First-principles data

Mg4CdGeS4Te2 (space group Cm) | r²SCAN | formation energy -1.03 eV/atom
LiTe2Ti (space group P-3m1) | HSE (remark: doubtful: it includes the strain energy of another functional's geometry) | formation energy -1.04 eV/atom